First-principles data

NbMoN (P4/nmm), (100) surface, 9.2 Å film by HISS (remark: doubtful: it includes the strain energy of another functional's geometry) → surface energy σ 3.5 J/m2
Al4Mo (Cm, monoclinic) by DFT-PBEsol → unit cell dimension a 5.238 Å, unit cell dimension b 17.69 Å, unit-cell edge length c 5.195 Å
Ti2Se3 (P2_1/m, monoclinic), (0 1 0) surface, 5.3 Å thick by HSEsol → calculated band gap 0.6 eV
In2Al2PAs3 (P-4m2), Ge substituting for P, 1 in 4 by DFT-r2SCAN (remark: doubtful) → total magnetic moment per cell 0.333 Bohr magnetons, largest on-site spin moment 0.084 Bohr magnetons
AlAg4CuCo2 (P4mm, tetragonal) by DFT-PBEsol (remark: doubtful: the cell and its end members may not have kept one structure) → alloy formation enthalpy from the Pmm2 parent compounds Co2Cu5Al and Co2Ag5Al 40.34 meV/atom
Ca2NiCu (R3m), (11-20) surface, 8.1 Å film by DFT (LDA) → electronic DOS in a window of about ±0.2 eV centered on the Fermi energy 0.729 states/eV per atom
Cu3Ni3S8 (R-3m, rhombohedral), Au(Cu) (6-fold site), 1/6 substitution by DFT-PBEsol → substitutional energy 0.6 eV
Y2CI2 (P-3m1, trigonal), ultrathin sheet, number of layers: 3 by HSE06+D3 → electron effective mass m* 0.34 m_e
Pd5S2 (P-1), neutral S vacancy, 28-atom cell, S-rich by DFT-r2SCAN → formation enthalpy 1.6 eV
ordered Cd0.8Hg0.2Te (I-4m2, tetragonal), (1 0 0) surface, 4.6 Å thick by rev-vdW-DF2 → conduction band minimum below the vacuum level 3.5 eV
Al3AgZr12 (P4/mmm, tetragonal), Ag(Zr) (q = 0) (site 2 of 5), periodic cell with 32 atoms by DFT-PBEsol → electronic DOS in a window of about ±0.4 eV centered on the Fermi energy 0.912 states/eV per atom
ordered Ba0.75Ca0.25Te (Cmmm, orthorhombic), O(i) (q = 0), vs. pure elements, 32 atoms/cell by DFT-r2SCAN → formation enthalpy -1.3 eV
Ba2YO3F (P4/nmm) by r²SCAN+D3(BJ) → mean atomic volume 18 Å3/atom
ordered W0.2Mo0.8S0.8Se1.2, Te(Se) (site 1 of 6) in a sheet, 1/12 substitution by MS1 (remark: doubtful) → conduction band minimum below the vacuum level 4.0 eV
Ta4BP (I422, tetragonal) by DFT (LDA) → electronic DOS in a window of about ±0.4 eV centered on the Fermi energy 0.487 states/eV per atom
ordered Zr0.5Ti0.5SeTe, Ta(Zr) in a sheet, 1/12 substitution by DFT-r2SCAN → calculated E_LUMO − E_HOMO 0.000 eV
InCo4Se8 (F-43m, cubic), Va(Se) (q = 0) (4-fold site), periodic cell with 26 atoms by DFT-r2SCAN → electronic DOS in a window of about ±0.4 eV centered on the Fermi energy 0.555 states/eV per atom
SnRh3 (I4/mmm, tetragonal), (1 0 0) surface, 4.0 Å thick by DFT-PBEsol → surface energy σ 2.0 J/m2
ZnAgZr4 (P4/mmm, tetragonal), (1 1 0) surface, 4.6 Å thick by DFT-r2SCAN → surface energy σ 1.7 J/m2
NiTa2Se6, P substituting for Se (site 2 of 3) in a sheet, 1 in 18 by DFT-PBEsol → electronic DOS in a window of about ±0.4 eV centered on the Fermi energy 0.318 states/eV per atom
Cd3Zn2SeTe4 (Imm2), (010) surface, 6.6 Å film by DFT-r2SCAN → surface energy σ 0.3 J/m2
TcCs2Br6 (Fm-3m, cubic), (1 1 1) surface, 12.1 Å thick by mBEEF → calculated band gap 0.0 eV
Ag2CuAlSe4 (I-4), neutral Ag vacancy (site 1 of 2), 32-atom cell by DFT-PBEsol → electronic DOS in a window of about ±0.4 eV centered on the Fermi energy 0.665 states/eV per atom
ordered In0.5Ga0.5As0.5P0.5 (P1, triclinic) by MACE-MPA-0 (machine-learned potential) → mean atomic volume 26 Å3/atom
MnKRbF6 (F-43m, cubic), (1 1 0) surface, 11.8 Å thick by DFT-HSE06 → mean nearest-neighbour distance 2.037 Å, height difference between the highest and lowest nuclei in the film 11.23 Å, shortest interatomic contact 1.787 Å
2H-BaNiO3 (P63/mmc), Mo substituting for Ni, 1 in 6 by SOGGA → total magnetic moment per cell 2.001 Bohr magnetons, largest on-site spin moment 0.611 Bohr magnetons
hafnium disulfide (C2/m, monoclinic) by rVV10 → mean atomic volume 23 Å3/atom
Ga5As3Te3 (Pmm2, orthorhombic), Ge(Ga) (next to 3 As and 1 Te), 1/15 substitution by DFT-r2SCAN → substitutional energy 1.7 eV
HfVS2Te2 (P2/m), sheet, 1 layer by rev-vdW-DF2 → work function 5.2 eV
Ga10NiCe2 (I4/mmm, tetragonal) by BEEF-vdW (remark: doubtful) → spin polarization ratio near the Fermi energy 62.75 %
Co2Cr (Cmcm, orthorhombic), (0 0 1) surface, 9.8 Å thick by MACE-MPA-0 (machine-learned potential) → surface energy σ 2.4 J/m2
Sr2MgSb2 (Cmc21) by revTPSS (remark: doubtful: it includes the strain energy of another functional's geometry) → E_f -1.0 eV per atom